Calculated properties

transition-state theory on rev-vdW-DF2//r2SCAN+rVV10 predicts that the reaction HfCp(NMe2)3 → Hf(C5H5)(NMe2)2* + NMe2* (HfCp(NMe2)3 = (cyclopentadienyl)tris(dimethylamido)hafnium) at a full inhibitor layer of 3-hexyne (bound by hexyne → C6H9* + ½ H2; 2.7 per nm²) on bare Cu(111) (1.48 nm² cell, gas at 10 Pa) (remark: not checked against measurements; from a constrained structure, not a true saddle; the final products' energy is unknown; with estimated vibrations) has a log10 of the net rate per site in s⁻¹, ignoring competing reactions (150 °C) of -33.7, a log10 of the net rate per site in s⁻¹, ignoring competing reactions (250 °C) of -28.3 and a log10 of the net rate per site in s⁻¹, ignoring competing reactions (350 °C) of -24.6.
scalar-relativistic ωB97M-V predicts that the Ti + Bi system (two neutral atoms in free space) (lowest-energy state found, zero impact parameter, as a function of c.m. collision energy) (remark: not checked against measurements; lacks spin-orbit coupling, which matters here) has a distance of closest approach (at 1 eV) of 2.102 Å, a distance of closest approach (at 3 eV) of 1.969 Å, a distance of closest approach (at 10 eV) of 1.745 Å, a distance of closest approach (at 30 eV) of 1.484 Å and a distance of closest approach (at 100 eV) of 1.178 Å.
HISS predicts that F on O's site in amorphous In-Ga-Zn oxide (In:Ga:Zn = 1:3:6) (mean over sites) (remark: a learned potential made the glass; not checked against measurements) has a reaction energy of filling the O vacancy (negative if favourable) (from ½F2, charge 0 when empty and +1 when filled, Fermi level at the conduction band minimum) of -4.22 eV and a reaction energy of filling the O vacancy (negative if favourable) (from ½F2, charge +2 when empty and +1 when filled, Fermi level at the conduction band minimum) of -5.28 eV.
r2SCAN-D4//PBE0-D3(BJ) gives gaseous NiF2 an energy of the broken-symmetry singlet relative to the triplet of 60.9 kJ/mol.
rev-vdW-DF2 gives the surface reaction CH3C(O)CHCCHCH(ads) + O(ads) → CH3C(O)CHCCHC(ads) + OH(ads) on Ir(111) a C-H distance in the transition state (breaking bond) of 1.41 Å, a H-O distance in the transition state (forming bond) of 1.24 Å, a magnitude of the transition state's imaginary frequency (rigid slab) of 1580 cm-1, a net Bader charge on the adsorbate in the transition state of -1.23 e and a zero-point correction to the forward barrier of -0.16 eV.
HSE06-D3(BJ)//r2SCAN+rVV10 gives the reaction O-H* + HfCpCl3 → O-HfCl3* + CpH (HfCpCl3 = trichloro(cyclopentadienyl)hafnium) at a full inhibitor layer of bis(dimethylamino)dimethylsilane (bound by SiMe2(NMe2)2 + H* → SiC4H12N* + C2H7N; 2.1 per nm²) on amorphous SiO2 with 4.1 OH per nm² (1.45 nm² cell) (remark: not checked against measurements; one patch of a glass that a learned potential made; the separated products may be too high; the slab has a lower form) a reaction energy (from the separated reactants to the separated products) of 0.53 eV.
optB88-vdW//r2SCAN+rVV10 gives butylphosphonic acid adsorbed on OH-terminated disordered RuO2 layer on Ru(0001) at 3.8 OH/nm², modelling native ruthenium oxide (1.57 nm² supercell) (remark: not checked against measurements; a lower, reacted state exists; its electronic state is in doubt; one patch of a glass that a learned potential made) a molecular adsorption energy (negative if bound) of -2.08 eV.
transition-state theory on r2SCAN+rVV10 gives dimethylbis(methylcyclopentadienyl)hafnium adsorbed on amorphous Si3N4 with 4.3 NH2 and 4.3 NH per nm² (2.33 nm² cell) (remark: not checked against measurements; one patch of a glass that a learned potential made; the slab has a lower form) a Arrhenius activation energy of molecular desorption (250 °C) of 0.78 eV, a log10 of the prefactor of molecular desorption in s⁻¹ (250 °C) of 17.9, a log10 of the rate constant of molecular desorption in s⁻¹ (150 °C) of 8.5, a log10 of the rate constant of molecular desorption in s⁻¹ (250 °C) of 10.3, a log10 of the rate constant of molecular desorption in s⁻¹ (350 °C) of 11.5 and a log10 of the rate constant of molecular desorption in s⁻¹ (450 °C) of 12.4.